{"compound": "HfMoO4(010)", "space_group": "C2/m", "system": "outermost layer O, subsurface HfMoO2", "method": "r²SCAN+U", "energy of filled surface states above the top of the valence band [eV]": 0.22, "surface LUMO depth below the bulk conduction band minimum [eV]": 0.13, "mean in-plane tensile surface stress [N/m]": 0.8}
{"compound": "SrIrIn4", "space_group": "Pmma", "system": "neutral vacancy on the strontium sublattice (VSr), Sr-rich", "method": "r²SCAN", "formation energy before geometry optimization [eV]": 2.96, "ΔM_net [μB]": 0.0}